Calculations on hexagonal Gd2O3 (space group P-3m1, no. 164) with r2SCAN+rVV10 yield a max. atomic spin moment ms of 6.751 Bohr magnetons. With DFT-PBE, we obtain for PbFe2SnO6 (space group R3) (+2.25% shear strain between [1-100] and [11-20]) a max. atomic spin moment ms of 3.748 Bohr magnetons, a strain energy of 1.134 meV/atom and a shear stress of 1.307 GPa.